DFT results

Crystal & Space group & System & Method & Remark & Result \\
\hline
cubic LiPt$_{3}$ & No. 221 & (111) facet & DFT (r2SCAN) & - & r2SCAN-calculated carbon adsorption energy ΔE_C 1.681 eV; r²SCAN adsorption energy of CH$_{3}$ 0.42 eV; ΔE(C*) − ΔE(CH$_{3}$*) computed with r2SCAN 1.26 eV \\
MgRh2Si & Fm-3m & (110) surface & DFT (r2SCAN) & - & r2SCAN-calculated carbon adsorption energy ΔE_C 2.48 eV; r²SCAN adsorption energy of CH$_{3}$ 0.64 eV; ΔE(C*) − ΔE(CH$_{3}$*) computed with r2SCAN 1.84 eV \\
cubic Rh$_{2}$As & No. 225 & (100) facet, slab: large & DFT (r2SCAN) & - & r2SCAN-calculated carbon adsorption energy ΔE_C 0.72 eV; r2SCAN-calculated oxygen adsorption energy ΔE_O 0.54 eV; r2SCAN-calculated ΔΔE_ads(C − O) 0.178 eV \\
tetragonal Pt$_{8}$Cu & No. 139 & (301) facet & DFT (r2SCAN) & - & r2SCAN-calculated carbon adsorption energy ΔE_C 1.809 eV; r²SCAN adsorption energy of CH$_{3}$ 0.27 eV; ΔE(C*) − ΔE(CH$_{3}$*) computed with r2SCAN 1.54 eV \\
orthorhombic Ca$_{7}$Rh$_{20}$B$_{14}$ & No. 69 & - & DFT (r2SCAN) & +1.96 eV and +2.00 eV on other faces & r2SCAN-calculated carbon adsorption energy ΔE_C 1.74 eV \\
cubic Fe$_{7}$Co & No. 229 & (110) facet, slab: large & DFT (r2SCAN) & - & r2SCAN-calculated carbon adsorption energy ΔE_C 1.39 eV; r2SCAN-calculated oxygen adsorption energy ΔE_O -1.14 eV; r2SCAN-calculated ΔΔE_ads(C − O) 2.53 eV \\